We ran r²SCAN+rVV10 with HSE06 band edges on an A15 Nb3Au(110)/cubic BaZrO3(110) stack (remark: this method failed a lab check: a barrier's change between two metals on one substrate) and found that its electron barrier is 0.436 eV and its hole barrier is 4.24 eV.
We ran r²SCAN+rVV10 with HSE06 band edges on the orthorhombic PdSe2(001)/cubic BaSnO3(100) heterojunction and found that its valence offset (film less substrate) is 1.32 eV.
When Ti3Al on an a-Al2O3 substrate is calculated with r2SCAN (remark: a learned potential made the glass), the work function of the parted electrode is 3.59 eV and the unrelaxed work of separation is 2.94 J/m².
We ran r²SCAN+rVV10 on tetragonal BaCdPF (P4/nmm) and found that its density is 5.64 g/cm³, its energy above competing phases is -18 meV/atom and its cohesive energy is 4.07 eV/atom.
We ran r²SCAN+rVV10 on rhombohedral NaErS2(10-11)/hexagonal MoTe2(0001), lattice match 2 and found that its work of separation is 0.283 J/m², its shortest distance across is 3.19 Å and its interface dipole is -0.284 eV.
When hexagonal PdTe(10-10)/fcc Cu(100), lattice match 3 is calculated with r²SCAN+rVV10, the work of separation is 1.84 J/m², the shortest distance across is 2.46 Å and the contact potential is 0.368 eV.
We ran r²SCAN+rVV10 on Im-3m V(100) on Immm V3B4(001) and found that its work of separation is 7.15 J/m², its shortest distance across is 2.30 Å and its contact potential is -0.248 eV.
We ran r²SCAN+rVV10 on Fm-3m Cu(100) on Fm-3m LuN(100) (remark: this method failed a lab check: work of separation) and found that its work of separation is 1.76 J/m².
When spinel MgSc2S4(110)/cubic LiBr(110), lattice match 2 is calculated with r²SCAN+rVV10, the work of separation is 0.649 J/m², the shortest distance across is 2.45 Å and the interface dipole is -0.0224 eV.
We ran r²SCAN+rVV10 with HSE06 band edges on the tetragonal PtS(101)/anti-K2NiF4-type Ca4P2O(001) heterojunction and found that its valence offset (film less substrate) is 0.281 eV and its conduction offset (film less substrate) is -0.188 eV.
When 1L-ScOBr/1L-In2Se3-oct is calculated with r²SCAN+rVV10 with HSE06 band edges, the electron barrier from the lower sheet into the upper is 2.15 eV.
We ran r²SCAN+rVV10 on orthorhombic GdAlO3(100)/t-HfO2(100) and found that its work of separation is 2.29 J/m², its shortest distance across is 2.13 Å and its interface dipole is -0.641 eV.